At the r²SCAN + T-matrix level, a Ni atom occupying an Al lattice site ($\mathrm{Ni_{Al}}$) in sapphire (aluminum oxide) (charge state -1, 2 unpaired electrons) (remark: not checked against measurements; the defect's scattering is probably a little low; a charged defect's resonance can depend on the cell's size; leaves out scattering by the defect's spin or reorientation) shows a first (lowest) phonon-scattering resonance frequency, from phase shifts, whether sharp or broad of 7.4 THz. At the PBE0-D3(BJ)//ωB97X-D3(BJ) level, the gas-phase dissociative ionization e⁻ + Co(OAc)3 → Co(OAc)2⁺ + OAc + 2 e⁻ (remark: not checked against measurements) shows a 0 K thermochemical threshold energy of 10.44 eV. According to r2SCAN meta-GGA, a vacant N site near the interface of Si$_{3}$N$_{4}$ on both polar faces of Al$_{0.25}$Ga$_{0.75}$N (5.3 Å into the amorphous Si3N4 from interface 2, the N face, (000-1), of Al0.25Ga0.75N against Si3N4, total charge +2, reaction: H in the N vacancy → the vacancy + H on a nearby anion) (remark: one path at one site in one model; the products have a lower arrangement; not checked against measurements) has a ΔE$_{rxn}$ of 0.55 eV. According to r²SCAN+rVV10, the reaction O-H* + SnI4 → O-SnI3* + HI (first ligand exchange) on hydroxylated monoclinic HfO$_{2}$ ($\bar{1}$11) with terminal and bridging OH densities of 2.3 and 2.3 nm⁻² respectively (calculated in a cell of 1.31 square nanometers) (remark: not checked against measurements) has a pre-reaction adsorption energy (negative = energetically favorable) of -1.41 eV, a reaction energy from separated reactants to separated products of -0.27 eV, an energy of reaction with all products still adsorbed, relative to the isolated reactants of -0.91 eV and a gaseous product desorption energy of 0.64 eV. At the PBEsol ΔSCF on r²SCAN+rVV10 geometries level, a Mo atom (bonded to 2 O and 2 Cl, and to 2 N of the surface) of intact adsorbed MoO2Cl2 on GaN(10$\bar{1}$0) with 1 ML of NH$_{2}$ on Ga and 1 ML of H on N (1 ML = one per top-layer atom of that element) (adsorption density 1.01 nm⁻²) (remark: its lab check passed, but had no case like this; its calibration, in a metal, may not carry over; less sure, as electrons probably drifted into a level that the hole pulls down; functionals disagree widely; less sure for a transition metal in a compound) shows a Mo 3d5/2 binding energy (referenced to the vacuum level of the adsorbate-free surface, calibrated to one measured line) of 235.67 eV. At the r2SCAN meta-GGA level, an In atom (bonded to 5 O; 3.53 Å from the defect) at an O vacancy (charge +2; the missing O was bonded to 3 In and 1 Zn; nearest metals In at 2.2 Å, In at 2.4 Å, In at 2.4 Å, Zn at 2.9 Å and Ga at 3.5 Å) in non-crystalline In–Ga–Zn oxide with [In]:[Ga]:[Zn] = 2:1:1 (remark: such values missed their lab check, which had only other elements; a learned potential made the glass; includes a lasting rearrangement of the glass) shows a ¹¹⁵In NMR quadrupolar coupling parameter C_Q of 163 MHz and a quadrupolar asymmetry parameter η$_{Q}$ of 0.29. According to r²SCAN+rVV10, the etch step *RuCl3 + *Cl → RuCl4(g) (the Ru is an adatom, and takes Cl from the terrace) on Ru(10$\bar{1}$0) bearing 1.1 terrace Cl per nm² (simulation cell with a 0.92 nm² cross-section parallel to the surface) (remark: not checked against measurements; a structure isn't fully relaxed; its electronic state is in doubt; r2SCAN+rVV10's magnetism here may be an artefact; the open-shell product is less sure) has an E$_{des}$ of the gaseous product of 7.94 eV. According to r²SCAN+rVV10, a single Pt adatom at an A step (with a square microfacet) of Cu(111) (remark: this method missed its lab check on metal adatoms; the adatom is metastable, as it's lower once it enters or rearranges the surface) has an adsorption energy at the step foot, relative to the free atom (negative = bound) of -5.945 eV. According to r²SCAN+rVV10//rev-vdW-DF2, the reaction HfCpN* → Hf(Cp)* + N* on Hf/N-terminated HfN(100) (remark: the same calculation in rev-vdW-DF2 missed its lab check) has a forward barrier E$_{a}$,fwd, referenced to the adsorbed reactant of 2.84 eV. At the r²SCAN molecular dynamics level, the recoil ejection of Zn from the surface of non-crystalline InGaZnO$_{4}$ with OH, rearranged, then with 3.4 chlorine per nm² replacing OH (kick along the outward normal to the Zn atom, which has 3 Zn-O and 1 Zn-Cl bonds to the surface and lies 1.79 Å below the highest atom, 1.16 nm² cell at 0 K, one trajectory after a recoil of 14.59 eV, the departing fragment being the kicked atoms with any ligands that hung on them, less any that have broken away) (remark: a learned potential made the glass) shows a rise of the leaving fragment at t = 8.22 fs of 0.53 Å, a rise of the leaving fragment at t = 16.91 fs of 1.07 Å, a rise of the leaving fragment at t = 24.41 fs of 1.51 Å, a rise of the leaving fragment at t = 33.41 fs of 2.00 Å, a rise of the leaving fragment at t = 43.91 fs of 2.54 Å and a rise of the leaving fragment at t = 54.41 fs of 3.03 Å. At the r²SCAN on HSE06 geometries level, a Cl atom occupying an O lattice site ($\mathrm{Cl_{O}}$) in cubic yttria (#206) (charge -1, spin 1, about C1 symmetry, nucleus: O with 4 Y at 2.23 to 2.28 Å, 6.76 Å from the atom with the most spin) (remark: in a test radical the isotropic part was over 25% off the all-electron value) shows an isotropic hyperfine interaction with the oxygen-17 nucleus of -9.25 MHz and an anisotropic ¹⁷O hyperfine coupling constant b (A∥ = a + 2b) of -2.06 MHz. At the optB88-vdW//rev-vdW-DF2 level, Al(CH3CH(CH2)CH3)(N(CH3)2) adsorbed on Al-terminated D023-ZrAl3(110) (remark: the same calculation in rev-vdW-DF2 missed its lab check) shows an E$_{f}$ (vs. Al(s), CH$_{4}$(g), NH$_{3}$(g), H$_{2}$(g)) of 2.04 eV. At the LAK on r²SCAN geometries level, an O atom (bonded to 2 Ga and 2 Zn at 1.87 to 2.28 Å) in amorphous Ga-Zn oxide (Ga:Zn = 1:2) (defect-free, quenched sample 6) (remark: such values missed their lab check; a learned potential made the glass) shows a ¹⁷O quadrupole coupling constant (C_Q) of -4.45 MHz. According to r2SCAN meta-GGA, Br on O's site in PbZrO3 (Pbam) (on the 4f site with 2 Zr neighbours at a mean 2.05 Å) has a Bader charge on Br for defect charge state q = +1 of -0.67 e and a Bader charge on Br for defect charge state q = -1 of -0.67 e. At the HSE06 hybrid DFT level, Pca2₁ ZrO$_{2}$ with Sc on 6.25% and W on 3.12% of the cation sites (zero stress, one Zr$_{29}$Sc$_{2}$WO$_{64}$ special quasirandom structure (SQS)) (remark: not checked against measurements) shows a cell length a of 5.267 Å, a unit-cell parameter b of 5.046 Å and a lattice constant c of 5.077 Å. According to ωB97M-V//ωB97X-D3(BJ), the gas-phase dissociation TiCl4(NCMe)⁻ (in loosely held pieces) → TiCl3(NCMe)⁻ (rearranged) + Cl (NCMe: acetonitrile) (remark: not checked against measurements; unsure, as CCSD(T) disagrees; the ion may have a lower form) has a fragmentation energy at 0 K of 3.87 eV.